r2SCAN+SOC run on tetragonal SrRhGa (space group P4/nmm, No. 129), -0.75% biaxial strain in the (001) plane finished: density of states N(E) averaged over approximately E_F ± 0.2 eV = 0.255 states/eV per atom, E(ε) − E(0) = 1.192 meV/atom, mean in-plane stress σ_∥ (positive = tensile) = -0.945 GPa
DFT-r2SCAN run on tetragonal FeSb2 (space group I4/mcm, No. 140) finished: density of states N(E) averaged over approximately E_F ± 0.2 eV = 0.462 states/eV per atom, spin polarization near E_F = -25.39 %, maximum site-projected spin moment = 2.847 μ_B
rVV10 run on trigonal NbMoS3Se (space group P3m1, No. 156) finished: density of states N(E) averaged over approximately E_F ± 0.2 eV = 0.526 states/eV per atom
DFT-HSE06 run on tetragonal AgNiSn (space group P4_2/mmc, No. 131) finished: density of states N(E) averaged over approximately E_F ± 0.2 eV = 0.295 states/eV per atom
optB88-vdW run on tetragonal HfZrTa2Ge2 (space group I4mm, No. 107) finished: density of states N(E) averaged over approximately E_F ± 0.2 eV = 0.473 states/eV per atom
LAK run on tetragonal La3RuZn2 (space group P4/mmm, No. 123), -0.8% biaxial strain in the (001) plane finished: density of states N(E) averaged over approximately E_F ± 0.2 eV = 0.917 states/eV per atom
SCAN run on orthorhombic SrCaAg2 (space group Amm2, No. 38) finished: density of states N(E) averaged over approximately E_F ± 0.2 eV = 0.571 states/eV per atom, mean magnitude of the group velocity on the Fermi surface = 5.498 10⁵ m/s
r2SCAN+SOC run on ScGa3 (space group Fm-3m) finished: density of states N(E) averaged over approximately E_F ± 0.2 eV = 0.649 states/eV per atom, mean magnitude of the group velocity on the Fermi surface = 7.182 10⁵ m/s